derived from our DFT code (r2SCAN) and from the RPA on formation and cohesion (on r2SCAN's orbitals) predicts that TiW4SiB2 (I4/mcm) has an absolute difference between the RPA and DFT formation energies of 0.04 eV per atom.
derived from our DFT code (r2SCAN) and from the RPA on formation and cohesion (on r2SCAN's orbitals) gives CuAl3Te5 (P1) an absolute difference between the RPA and DFT formation energies of 0.08 eV per atom.
derived from VASP (r2SCAN) and from the RPA on formation and cohesion (on r2SCAN's orbitals) gives CaSiP2 (I-42d) an absolute difference between the RPA and DFT formation energies of 0.03 eV per atom.
derived from our DFT code (r2SCAN) and from the RPA on formation and cohesion (on r2SCAN's orbitals) predicts that SrPtAs (P6_3/mmc) has an absolute difference between the RPA and DFT formation energies of 0.08 eV per atom.
derived from our DFT code (r2SCAN) and from the RPA on formation and cohesion (on r2SCAN's orbitals) predicts that Ti2CS (P6_3/mmc) has an absolute difference between the RPA and DFT formation energies of 0.06 eV per atom.
derived from VASP (r2SCAN) and from the RPA on formation and cohesion (on r2SCAN's orbitals) gives YCu3O6 (C2/m) an absolute difference between the RPA and DFT formation energies of 0.05 eV per atom.
derived from VASP (BEEF-vdW) and from the RPA on formation and cohesion (on r2SCAN's orbitals) predicts that CuZn2AlTe4 (I-42m) has an absolute difference between the RPA and DFT formation energies of 0.15 eV per atom.
derived from our DFT code (r2SCAN) and from the RPA on formation and cohesion (on r2SCAN's orbitals) gives ScPt3Al (Cmmm) an absolute difference between the RPA and DFT formation energies of 0.03 eV per atom.